Computed values

Sn2SSeTe2 (P3m1), -1% biaxial strain in the (0001) plane by HSE06+D3(BJ) => mean atomic volume 25.8 Å^3/atom